Relaxed structures from a DFT study of Be on B's site at the perfect screw dislocation in BN (F-43m)

They can include metastable forms and reference structures, such as a clean host or a free molecule. Learned potentials proposed many of the starting structures, and made any amorphous part.

The defect in the perfect supercell (B287BeN288, charge -1), relaxed in r2SCAN:
576
Lattice="13.2641 -12.5055 0 13.2641 12.5055 0 0 0 10.2107" pbc="T T T"
N 13.262 -10.942 0
B 14.734 -10.422 0
N 10.315 -8.854 0
N 14.733 -8.86 0
B 11.788 -8.336 0
B 16.208 -8.338 0
N 7.368 -6.77 0
N 11.787 -6.772 0
N 16.203 -6.778 0.001
B 8.841 -6.25 0
B 13.261 -6.253 0
N 8.841 -4.687 0
N 13.259 -4.69 0
N 17.665 -4.693 0.007
B 5.894 -4.166 0
B 10.315 -4.167 0
B 14.735 -4.17 0
N 5.895 -2.604 0
N 10.316 -2.604 0
N 14.736 -2.607 0
N 23.58 -2.605 0.002
B 2.945 -2.084 0
B 7.368 -2.082 0
B 11.79 -2.084 0
B 16.214 -2.087 -0.001
N 2.946 -0.521 0
N 7.369 -0.52 0
N 11.791 -0.522 0
N 16.212 -0.522 0
N 20.629 -0.502 0.007
N 25.054 -0.52 0
B 4.42 0.001 0
B 8.843 0.003 0
B 13.266 -0.001 0
B 17.689 -0.002 -0.001
N 4.419 1.562 0
N 8.844 1.563 0
N 13.266 1.561 0
N 17.686 1.565 0
N 22.107 1.572 0.001
B 5.895 2.087 0
B 10.318 2.086 0
B 14.74 2.083 0
B 19.16 2.087 0
B 23.579 2.087 0
N 5.893 3.646 0
N 10.32 3.644 0
N 14.741 3.646 0
N 19.159 3.652 0
B 7.37 4.177 -0.001
B 11.792 4.169 0
B 16.213 4.168 0
B 20.632 4.172 0
N 7.368 5.731 0.002
N 11.795 5.728 0.001
N 16.214 5.732 0
B 8.852 6.266 0.011
B 13.264 6.252 0
B 17.685 6.254 0
N 13.268 7.814 0
N 17.686 7.818 0
B 10.306 8.323 0.011
B 14.736 8.336 0
N 14.738 9.9 0
B 11.782 10.417 -0.001
B 13.26 12.504 0
N 8.886 7.785 0.069
B 12.524 -10.422 1.276
N 12.524 -8.857 1.277
N 16.945 -8.86 1.276
B 9.578 -8.335 1.276
B 13.998 -8.337 1.276
N 9.578 -6.771 1.276
N 13.996 -6.775 1.277
N 18.419 -6.776 1.276
B 6.631 -6.25 1.276
B 11.051 -6.251 1.276
B 15.471 -6.254 1.277
N 6.632 -4.687 1.276
N 11.051 -4.688 1.276
N 15.467 -4.691 1.279
N 19.897 -4.694 1.275
B 8.105 -4.166 1.276
B 12.525 -4.169 1.277
B 16.945 -4.172 1.276
B 21.389 -4.182 1.271
N 3.685 -2.605 1.276
N 8.105 -2.604 1.276
N 12.526 -2.606 1.276
N 16.947 -2.607 1.277
N 21.374 -2.605 1.275
B 5.157 -2.083 1.276
B 9.579 -2.083 1.276
B 14.002 -2.086 1.276
B 18.429 -2.089 1.271
B 22.842 -2.09 1.272
N 0.736 -0.521 1.276
N 5.157 -0.521 1.276
N 9.58 -0.521 1.276
N 14.002 -0.522 1.276
N 18.423 -0.52 1.277
N 22.844 -0.518 1.276
B 2.208 0 1.276
B 6.631 0.002 1.276
B 11.055 0 1.276
B 15.478 -0.002 1.276
B 19.898 0.004 1.276
B 24.315 -0.002 1.275
N 2.209 1.563 1.276
N 6.632 1.563 1.276
N 11.056 1.561 1.276
N 15.476 1.562 1.276
N 19.895 1.571 1.279
N 24.316 1.566 1.276
B 3.683 2.085 1.276
B 8.107 2.087 1.276
B 12.529 2.083 1.276
B 16.951 2.084 1.276
B 21.369 2.087 1.277
N 8.107 3.645 1.277
N 12.531 3.644 1.276
N 16.95 3.648 1.276
N 21.369 3.652 1.277
B 5.158 4.17 1.275
B 9.584 4.167 1.28
B 14.003 4.167 1.276
B 18.423 4.17 1.276
N 9.59 5.714 1.287
N 14.005 5.73 1.276
N 18.423 5.734 1.276
B 11.057 6.25 1.28
B 6.636 6.255 1.272
B 15.476 6.253 1.276
N 11.073 7.812 1.287
N 15.478 7.816 1.276
B 12.53 8.333 1.28
B 16.948 8.338 1.276
N 12.529 9.899 1.277
B 13.998 10.42 1.276
B 19.166 -4.173 2.547
B 20.639 -2.09 2.547
N 13.262 -10.942 2.553
B 14.735 -10.421 2.553
N 10.315 -8.856 2.553
N 14.735 -8.859 2.553
B 11.788 -8.337 2.553
B 16.21 -8.337 2.552
N 7.368 -6.77 2.553
N 11.787 -6.773 2.553
N 16.208 -6.775 2.553
B 8.841 -6.251 2.553
B 13.261 -6.253 2.553
B 17.687 -6.253 2.551
N 8.841 -4.687 2.553
N 13.26 -4.69 2.553
N 17.683 -4.692 2.553
B 5.894 -4.166 2.553
B 10.315 -4.167 2.553
B 14.736 -4.17 2.553
N 5.895 -2.604 2.553
N 10.315 -2.605 2.553
N 14.737 -2.606 2.553
N 19.161 -2.607 2.551
N 23.584 -2.607 2.554
B 2.946 -2.084 2.553
B 7.368 -2.082 2.553
B 11.79 -2.084 2.553
B 16.215 -2.087 2.552
N 2.947 -0.521 2.553
N 7.369 -0.521 2.553
N 11.791 -0.523 2.552
N 16.212 -0.522 2.553
N 20.634 -0.519 2.553
N 25.054 -0.521 2.553
B 4.42 0.001 2.553
B 8.843 0.001 2.553
B 13.266 -0.001 2.552
B 17.689 -0.002 2.552
B 22.107 -0.002 2.551
N 4.42 1.563 2.553
N 8.844 1.561 2.553
N 13.267 1.561 2.552
N 17.686 1.564 2.553
N 22.106 1.566 2.553
B 5.895 2.086 2.552
B 10.319 2.082 2.553
B 14.74 2.083 2.552
B 19.16 2.086 2.553
B 23.579 2.084 2.553
N 5.895 3.646 2.553
N 10.322 3.639 2.555
N 14.741 3.646 2.552
N 19.159 3.651 2.553
B 7.371 4.17 2.552
B 11.794 4.165 2.553
B 16.213 4.168 2.553
B 20.632 4.171 2.553
N 7.371 5.728 2.554
N 11.799 5.726 2.555
N 16.215 5.732 2.552
B 8.849 6.25 2.554
B 13.268 6.25 2.553
B 17.686 6.254 2.553
N 8.848 7.811 2.566
N 13.273 7.814 2.555
N 17.687 7.817 2.552
B 10.321 8.331 2.554
B 14.74 8.336 2.553
N 14.74 9.9 2.553
B 11.789 10.418 2.552
B 13.261 12.504 2.553
B 12.525 -10.422 3.829
N 12.525 -8.857 3.829
N 16.946 -8.859 3.829
B 9.578 -8.336 3.829
B 13.999 -8.337 3.829
N 9.577 -6.771 3.829
N 13.997 -6.774 3.829
N 18.421 -6.776 3.829
B 6.631 -6.25 3.829
B 11.051 -6.252 3.829
B 15.474 -6.253 3.829
N 6.632 -4.687 3.829
N 11.05 -4.689 3.829
N 15.472 -4.691 3.829
N 19.897 -4.693 3.829
B 8.105 -4.166 3.829
B 12.525 -4.169 3.829
B 16.951 -4.171 3.829
B 21.378 -4.175 3.829
N 3.685 -2.604 3.829
N 8.105 -2.604 3.829
N 12.526 -2.606 3.829
N 16.949 -2.607 3.829
N 21.372 -2.606 3.829
B 5.157 -2.082 3.829
B 9.579 -2.083 3.829
B 14.002 -2.085 3.829
B 18.428 -2.089 3.829
B 22.845 -2.089 3.829
N 0.737 -0.521 3.829
N 5.158 -0.52 3.829
N 9.58 -0.522 3.829
N 14.002 -0.522 3.829
N 18.424 -0.522 3.829
N 22.844 -0.52 3.829
B 2.209 0 3.829
B 6.632 0.002 3.829
B 11.055 -0.001 3.829
B 15.477 -0.002 3.829
B 19.899 -0.002 3.829
B 24.316 -0.002 3.829
N 2.209 1.563 3.829
N 6.632 1.563 3.829
N 11.056 1.558 3.829
N 15.476 1.562 3.829
N 19.896 1.566 3.829
N 24.316 1.564 3.829
B 3.683 2.085 3.829
B 8.107 2.085 3.829
B 12.53 2.082 3.829
B 16.951 2.083 3.829
B 21.369 2.085 3.829
N 8.108 3.644 3.829
N 12.533 3.642 3.829
N 16.95 3.648 3.829
N 21.369 3.651 3.829
B 5.159 4.17 3.829
B 9.584 4.165 3.829
B 14.004 4.166 3.829
B 18.423 4.171 3.829
N 9.587 5.724 3.829
N 14.007 5.729 3.829
N 18.423 5.734 3.829
B 11.059 6.249 3.829
B 6.636 6.253 3.829
B 15.477 6.252 3.829
N 11.063 7.811 3.829
N 15.48 7.816 3.829
B 12.531 8.334 3.829
B 16.949 8.338 3.829
N 12.53 9.899 3.829
B 14 10.42 3.829
N 13.262 -10.942 5.105
B 14.735 -10.421 5.105
N 10.315 -8.856 5.105
N 14.735 -8.859 5.105
B 11.788 -8.337 5.105
B 16.21 -8.337 5.105
N 7.368 -6.77 5.105
N 11.787 -6.773 5.105
N 16.208 -6.775 5.105
B 8.841 -6.251 5.105
B 13.261 -6.253 5.105
B 17.686 -6.253 5.106
N 8.841 -4.687 5.105
N 13.26 -4.69 5.104
N 17.683 -4.692 5.105
B 5.894 -4.166 5.105
B 10.315 -4.167 5.105
B 14.736 -4.17 5.105
B 19.166 -4.173 5.111
N 5.895 -2.604 5.105
N 10.316 -2.605 5.105
N 14.737 -2.606 5.105
N 19.161 -2.607 5.106
N 23.584 -2.607 5.104
B 2.946 -2.084 5.105
B 7.368 -2.082 5.105
B 11.79 -2.084 5.105
B 16.215 -2.087 5.106
B 20.639 -2.09 5.111
N 2.947 -0.521 5.105
N 7.369 -0.521 5.105
N 11.791 -0.523 5.105
N 16.212 -0.522 5.105
N 20.634 -0.519 5.105
N 25.054 -0.521 5.105
B 4.42 0.001 5.105
B 8.843 0.001 5.105
B 13.266 -0.001 5.105
B 17.689 -0.002 5.106
B 22.107 -0.002 5.106
N 4.42 1.563 5.105
N 8.844 1.561 5.105
N 13.267 1.561 5.105
N 17.686 1.564 5.105
N 22.106 1.566 5.105
B 5.895 2.086 5.105
B 10.319 2.082 5.104
B 14.74 2.083 5.105
B 19.16 2.086 5.105
B 23.579 2.084 5.105
N 5.895 3.646 5.105
N 10.322 3.639 5.103
N 14.741 3.646 5.105
N 19.159 3.651 5.104
B 7.371 4.17 5.106
B 11.794 4.165 5.104
B 16.213 4.168 5.105
B 20.632 4.171 5.105
N 7.371 5.728 5.104
N 11.799 5.726 5.103
N 16.215 5.732 5.105
B 8.849 6.25 5.104
B 13.268 6.25 5.104
B 17.686 6.254 5.105
N 8.848 7.811 5.091
N 13.273 7.814 5.103
N 17.687 7.817 5.105
B 10.321 8.331 5.104
B 14.74 8.336 5.104
N 14.74 9.9 5.105
B 11.789 10.418 5.106
B 13.261 12.504 5.105
B 12.524 -10.422 6.382
N 12.524 -8.857 6.381
N 16.945 -8.86 6.381
B 9.578 -8.335 6.381
B 13.998 -8.337 6.381
N 9.578 -6.771 6.381
N 13.996 -6.775 6.381
N 18.419 -6.776 6.381
B 6.631 -6.25 6.381
B 11.051 -6.251 6.381
B 15.471 -6.254 6.381
N 6.632 -4.687 6.382
N 11.051 -4.688 6.381
N 15.467 -4.691 6.379
N 19.897 -4.694 6.382
B 8.105 -4.166 6.382
B 12.525 -4.169 6.381
B 16.945 -4.172 6.382
B 21.389 -4.182 6.387
N 3.685 -2.605 6.382
N 8.105 -2.604 6.382
N 12.526 -2.606 6.381
N 16.947 -2.607 6.381
N 21.374 -2.605 6.382
B 5.157 -2.083 6.382
B 9.579 -2.083 6.382
B 14.002 -2.086 6.382
B 18.429 -2.089 6.387
B 22.842 -2.089 6.386
N 0.736 -0.521 6.381
N 5.157 -0.521 6.382
N 9.58 -0.521 6.382
N 14.002 -0.522 6.382
N 18.423 -0.52 6.381
N 22.844 -0.518 6.381
B 2.208 0 6.382
B 6.631 0.002 6.382
B 11.055 0 6.382
B 15.478 -0.002 6.382
B 19.898 0.004 6.382
B 24.315 -0.001 6.383
N 2.209 1.563 6.381
N 6.632 1.563 6.381
N 11.056 1.561 6.382
N 15.476 1.562 6.382
N 19.895 1.571 6.379
N 24.316 1.566 6.381
B 3.683 2.085 6.382
B 8.107 2.087 6.382
B 12.529 2.083 6.382
B 16.951 2.084 6.382
B 21.369 2.087 6.381
N 8.107 3.645 6.381
N 12.531 3.644 6.381
N 16.95 3.648 6.381
N 21.369 3.652 6.381
B 5.158 4.17 6.383
B 9.584 4.167 6.378
B 14.003 4.167 6.382
B 18.423 4.17 6.381
N 9.59 5.714 6.371
N 14.005 5.73 6.381
N 18.423 5.734 6.381
B 11.057 6.25 6.378
B 6.636 6.255 6.386
B 15.476 6.253 6.382
N 11.073 7.812 6.371
N 15.478 7.816 6.382
B 12.53 8.333 6.378
B 16.948 8.338 6.382
N 12.529 9.899 6.381
B 13.998 10.42 6.382
B 8.852 6.266 7.646
N 8.886 7.785 7.589
B 10.306 8.323 7.646
N 13.262 -10.942 7.658
B 14.734 -10.422 7.658
N 10.315 -8.854 7.658
N 14.733 -8.86 7.658
B 11.788 -8.336 7.658
B 16.208 -8.338 7.658
N 7.368 -6.77 7.658
N 11.787 -6.772 7.658
N 16.203 -6.778 7.657
B 8.841 -6.25 7.658
B 13.261 -6.253 7.658
B 17.68 -6.255 7.659
N 8.841 -4.687 7.658
N 13.259 -4.69 7.657
N 17.665 -4.693 7.65
B 5.894 -4.166 7.658
B 10.315 -4.167 7.658
B 14.735 -4.17 7.657
B 19.155 -4.182 7.674
N 5.895 -2.604 7.658
N 10.316 -2.604 7.658
N 14.736 -2.607 7.658
N 19.158 -2.605 7.66
N 23.58 -2.605 7.656
B 2.945 -2.084 7.658
B 7.368 -2.082 7.658
B 11.79 -2.084 7.658
B 16.214 -2.087 7.658
B 20.644 -2.077 7.674
N 2.946 -0.521 7.658
N 7.369 -0.52 7.658
N 11.791 -0.522 7.658
N 16.212 -0.522 7.658
N 20.629 -0.501 7.65
N 25.054 -0.52 7.658
B 4.42 0.001 7.658
B 8.843 0.002 7.658
B 13.266 -0.001 7.658
B 17.689 -0.002 7.658
B 22.106 0.005 7.659
N 4.419 1.562 7.658
N 8.844 1.563 7.658
N 13.266 1.561 7.658
N 17.686 1.565 7.658
N 22.107 1.572 7.657
B 5.895 2.087 7.658
B 10.318 2.086 7.658
B 14.74 2.083 7.658
B 19.16 2.087 7.657
B 23.579 2.087 7.658
N 5.893 3.646 7.658
N 10.32 3.644 7.657
N 14.741 3.646 7.658
N 19.159 3.652 7.658
B 7.37 4.177 7.659
B 11.792 4.169 7.658
B 16.213 4.168 7.658
B 20.632 4.172 7.658
N 7.368 5.731 7.656
N 11.795 5.728 7.657
N 16.214 5.732 7.658
B 13.264 6.252 7.658
B 17.685 6.254 7.658
N 13.268 7.814 7.657
N 17.686 7.818 7.658
B 14.736 8.336 7.658
N 14.738 9.9 7.658
B 11.782 10.417 7.659
B 13.26 12.504 7.658
B 12.525 -10.42 8.934
N 12.525 -8.856 8.934
N 16.942 -8.864 8.934
B 9.578 -8.334 8.934
B 13.998 -8.337 8.934
N 9.578 -6.77 8.934
N 13.995 -6.775 8.934
N 18.406 -6.79 8.934
B 6.631 -6.25 8.934
B 11.051 -6.251 8.934
B 15.47 -6.254 8.934
B 19.883 -6.239 8.934
N 6.632 -4.687 8.934
N 11.051 -4.688 8.934
N 15.466 -4.692 8.934
N 19.814 -4.72 8.934
B 8.105 -4.166 8.934
B 12.525 -4.168 8.934
B 16.944 -4.173 8.934
Be 21.371 -4.17 8.934
N 3.684 -2.605 8.934
N 8.105 -2.604 8.934
N 12.526 -2.606 8.934
N 16.945 -2.607 8.934
N 21.37 -2.519 8.934
B 5.157 -2.082 8.934
B 9.579 -2.082 8.934
B 14.002 -2.086 8.934
B 18.429 -2.089 8.934
B 22.825 -2.077 8.934
N 0.735 -0.522 8.934
N 5.157 -0.52 8.934
N 9.58 -0.521 8.934
N 14.002 -0.522 8.934
N 18.422 -0.518 8.934
N 22.852 -0.502 8.934
B 2.207 -0.001 8.934
B 6.631 0.003 8.934
B 11.055 0.001 8.934
B 15.477 -0.002 8.934
B 19.899 0.005 8.934
B 24.315 0.004 8.934
N 2.207 1.561 8.934
N 6.632 1.564 8.934
N 11.055 1.561 8.934
N 15.476 1.563 8.934
N 19.895 1.572 8.934
N 24.319 1.57 8.934
B 3.681 2.083 8.934
B 8.106 2.089 8.934
B 12.529 2.084 8.934
B 16.951 2.084 8.934
B 21.369 2.088 8.934
N 8.107 3.648 8.934
N 12.53 3.645 8.934
N 16.95 3.649 8.934
N 21.369 3.653 8.934
B 5.152 4.168 8.934
B 9.581 4.176 8.934
B 14.002 4.168 8.934
B 18.423 4.171 8.934
N 9.585 5.73 8.934
N 14.004 5.73 8.934
N 18.423 5.734 8.934
B 11.05 6.255 8.934
B 15.475 6.253 8.934
N 11.056 7.811 8.934
N 15.477 7.816 8.934
B 12.52 8.333 8.934
B 16.948 8.338 8.934
N 12.526 9.899 8.934
B 13.996 10.419 8.934
B 17.68 -6.255 10.21
B 19.155 -4.182 10.195
N 19.158 -2.605 10.208
B 20.644 -2.077 10.195
B 22.106 0.005 10.21
